Ce2Te7O17Br2 in P2/c | DFT (r2SCAN) | me* (DOS) 42 m_e | conduction band effective density of states Nc at room temperature 6.8e+21 cm⁻³ | gap to the next-higher conduction band 0.00 eV | hole effective mass mp* 1.7 m_e | valence band DOS mass 2.9 m_e | effective DOS Nv (T = 300 K) 1.3e+20 cm⁻³